According to DFT (PBEsol), K<sub>2</sub>TeCl<sub>3</sub>I<sub>3</sub> (R3m) has a formation energy from the elements of -1.09 eV/atom.
At the MACE-MPA-0 (machine-learned potential) level, AgSbTe2 (P42/mmc) shows a formation energy from the elements of 0.00 eV/atom. Experimentally, AgSbTe2 (Fm-3m) has a formation enthalpy of -44.5 kJ/mol, or -0.115 eV/atom (298 K, EMF).
At the DFT (PBEsol) level, a sheet of Sb2TaNbTe8 shows a formation energy from the elements of -0.09 eV/atom.
At the optB88-vdW level, TiMoSi2 (Pmm2) (remark: doubtful: it includes the strain energy of another functional's geometry) shows a formation energy from the elements of -0.30 eV/atom.
At the DFT (PBEsol) level, PtNi<sub>3</sub>GeSi (P3m1) shows a formation energy from the elements of -0.43 eV/atom.
At the DFT (PBEsol) level, SrZrNi<sub>4</sub>Si<sub>4</sub> (P4mm) (remark: doubtful: it includes the strain energy of another functional's geometry) shows a formation energy from the elements of -0.71 eV/atom.
According to DFT (PBE), Sm<sub>2</sub>Co<sub>2</sub>Ge (Fdd2) has a formation energy from the elements of -0.38 eV/atom.
According to SevenNet-0 (machine-learned potential), Sn<sub>4</sub>GeSTe<sub>4</sub> (R3m) has a formation energy from the elements of -0.28 eV/atom.